DFT results

Q: What does HSE06 on r²SCAN+rVV10 geometries give for Be-Ti co-doped h-BN-like AlN (8.33% Be, 8.33% Ti of cation sites), constrained to be planar (σ = 0, single SQS configuration, Al40Be4Ti4N48) (remark: this method missed its lab check)?
A: The theoretical band gap (counting any defect levels) is 2.4 eV.

Task: estimate the HSE06 on r²SCAN+rVV10 geometries result for sphalerite-type Zn0.67Mg0.33O with Ge occupying 4.17% of the cation sublattice and compensating vacancies occupying 4.17% of it (σ = 0, single SQS configuration, Zn28Mg16Ge2O48) (remark: this method missed its lab check).
Answer: theoretical band gap (counting any defect levels) 2.7 eV

Task: estimate the HSE06 on r²SCAN+rVV10 geometries result for the polar Pca2₁ phase of ZrO2 with 3.12 cat.% Mg and 6.25 cat.% Ta (fully relaxed, one Zr29Ta2MgO64 SQS, lowest unconstrained polarization switching pathway found for 32 f.u.).
Answer: theoretical band gap (at the transition state) 5.5 eV

Task: estimate the DFT (PBEsol) result for polar o-ZrO2 with 6.25% of the cations replaced by La and 1.56% of the O sites left vacant as compensation (-2% biaxial strain relative to the polar phase's (111) plane, lowest-energy orientation for this phase, one Zr30La2O63 SQS cell) (remark: not checked against measurements).
Answer: theoretical band gap (counting any defect levels) 3.5 eV